Calculated properties

We ran DFT (r2SCAN) on Ba6RhPdIn (P312) and found that its interband imaginary permittivity ε″ at 0.5 eV is 44, its interband imaginary permittivity ε″ at 0.75 eV is 35, its interband imaginary permittivity ε″ at 1 eV is 19, its interband imaginary permittivity ε″ at 1.25 eV is 15, its interband imaginary permittivity ε″ at 1.5 eV is 13 and its interband imaginary permittivity ε″ at 2 eV is 9.3.
We ran DFT (r2SCAN) on Ba3Ga2SnSi (Imm2) and found that its interband imaginary permittivity ε″ at 0.5 eV is 5.3, its interband imaginary permittivity ε″ at 0.75 eV is 8.9, its interband imaginary permittivity ε″ at 1 eV is 13, its interband imaginary permittivity ε″ at 1.25 eV is 12, its interband imaginary permittivity ε″ at 1.5 eV is 12 and its interband imaginary permittivity ε″ at 2 eV is 14.
When Cu3Zn (I4/mmm) is calculated with DFT (r2SCAN), the interband imaginary permittivity ε″ at 0.5 eV is 11, the interband imaginary permittivity ε″ at 0.75 eV is 3.1, the interband imaginary permittivity ε″ at 1 eV is 1.5, the interband imaginary permittivity ε″ at 1.25 eV is 1.0, the interband imaginary permittivity ε″ at 1.5 eV is 0.77 and the interband imaginary permittivity ε″ at 2 eV is 1.4.
We ran DFT (r2SCAN) on Ba2Pd3As (Pmm2) and found that its interband imaginary permittivity ε″ at 0.5 eV is 34, its interband imaginary permittivity ε″ at 0.75 eV is 19, its interband imaginary permittivity ε″ at 1 eV is 23, its interband imaginary permittivity ε″ at 1.25 eV is 15, its interband imaginary permittivity ε″ at 1.5 eV is 11 and its interband imaginary permittivity ε″ at 2 eV is 11.